## hexagonal GaSc3O [P63/mmc, #194], neutral Ga vacancy, 30-atom cell, from the pure elements
PBEsol results
formation enthalpy: 4.10 eV

## TlCdSbBr6 [P312], neutral Br vacancy, 27-atom cell, from the pure elements
PBEsol results
formation enthalpy: 2.38 eV

## hexagonal InPdSr [P-6m2, #187], neutral Sr vacancy, 36-atom cell, from the pure elements
PBEsol results
remark: doubtful
formation enthalpy: 2.60 eV

## tetragonal Ni4MgAs2 [P42/mnm, #136], neutral Mg on the Ni site, 28-atom cell, from the pure elements
MACE-MPA-0 (machine-learned potential) results
formation enthalpy: 0.17 eV

## orthorhombic Ni2MoSi3 [Pmc21, #26], neutral Ni on the Si site (9-fold site), 24-atom cell, from the pure elements
HSE06 results
remark: doubtful: it includes the strain energy of another functional's geometry
formation enthalpy: 2.89 eV

## trigonal NbTaHf [P3m1, #156], neutral Hf on the Nb site, 27-atom cell, from the pure elements
r2SCAN+SOC results
remark: doubtful: it includes the strain energy of another functional's geometry
formation enthalpy: 0.23 eV

## rhombohedral Mo4C3 [R3m, #160], neutral Mo vacancy (site 1 of 4), 28-atom cell, Mo-rich
PBEsol results
formation enthalpy: 2.94 eV

## rhombohedral CoVSi [R-3m, #166], neutral Si on the Co site (next to 2 Si and 6 V), 24-atom cell, from the pure elements
PBEsol results
formation enthalpy: 0.43 eV